Calculated properties

| Compound | Symmetry | Case | Method | Remark | Result | experiment |
|---|---|---|---|---|---|---|
| MgCo3O4 | P3m1, trigonal | - | PET-OMat-S (machine-learned potential) | - | elastic modulus C44 24.57 GPa | - |
| HfSiC2 | R3m, rhombohedral | - | PBEsol | - | ΔE_f -0.1 eV atom⁻¹ | - |
| Co2Ge | Pnma | - | PBEsol | - | atomic volume 11 Å³ per atom | - |
| SiSBr2 | C2/m, monoclinic | - | rVV10 | - | theoretical bandgap energy 0.0 eV | - |
| Sc2InN3 | P-3m1, trigonal | under biaxial strain of +2% in the (10-10) plane, other dimensions fixed | HSEsol | - | theoretical smallest valence-to-conduction band gap at the same k-point 2.526 eV | - |
| HfMoC | P3m1, trigonal | - | PET-OMAD-S (machine-learned potential) | - | elastic modulus C44 52.27 GPa; VRH Poisson's ratio 0.333; polycrystalline longitudinal sound velocity 5.157 km/s; transverse acoustic velocity v_T in polycrystalline form 2.579 km/s; θ_D from the mean sound velocity 359.3 K | - |
| SnZnSSe | P3m1 | - | PBE | - | electron band mass 0.41 m_e | - |
| Ti3NbCo12 | Cmmm, orthorhombic | - | PBEsol | - | a-axis length 7.071 Å; unit-cell edge length b 10.01 Å; lattice constant c 5.003 Å; density 8.849 g cm⁻³; average nearest-neighbor distance ⟨d_NN⟩ 2.484 Å; minimum first-shell coordination distance d_min of Co 2.481 Å | - |
| wurtzite AlSb | P63mc | - | revPBE+D3(BJ) | - | θ_D from the mean sound velocity 287.4 K | AlSb (F-43m): Debye temperature 292 K |
| Sr2ZrTiO6 | I4/m, tetragonal | uniaxial strain ∥ [110]: -1.5% | rev-vdW-DF2 | doubtful | hole effective mass m_h* harmonically averaged over directions 1.969 m_e | - |
| antifluorite disodium selenide | Fm-3m, cubic | under uniaxial strain of +2% in the [001] direction, other dimensions fixed | LDA | - | theoretical smallest valence-to-conduction band gap at the same k-point 2.044 eV | - |
| Pb3HfTi2O9 | P4/mmm | - | PBEsol | - | electron band mass 0.71 m_e | - |